Crystal & Space group & Method & Result \\
\hline
NaAgNi3O8 & R-3m & r2SCAN+U & largest atomic magnetic moment 0.72 Bohr magnetons; volume magnetization μ_0M 0.00 T; energy by which FM order is favored over the best competing order -83 meV per magnetic atom \\
L21 Co2MnTi & - & r2SCAN & largest atomic magnetic moment 3.35 Bohr magnetons; volume magnetization μ_0M 1.17 T; unsigned degree of spin polarisation at E_F 84 %; energy by which FM order is favored over the best competing order 163 meV per magnetic atom \\